ML PtSe$_{2}$/ML Ga$_{2}$Se$_{3}$ vdW heterostructure (Ga$_{2}$Se$_{3}$ in the polar α-In$_{2}$Se$_{3}$ phase), 1×1 on 1×1 cells, the polar layer strained to fit by r²SCAN+rVV10 (remark: not checked against measurements) -> biaxial strain of the α-In2Se3-type Ga2Se3 layer -2.36 %, magnitude of the electrostatic potential step across a lone α-In2Se3-type Ga2Se3 layer on this lattice 1.343 V, PtSe$_{2}$ layer biaxial strain 0.00 %